DFT results

Calculations on α-cobalt (P6₃/mmc, No. 194) with GGA-PBEsol (remark: doubtful) yield an average band velocity magnitude at EF of 3.471 10⁵ m/s.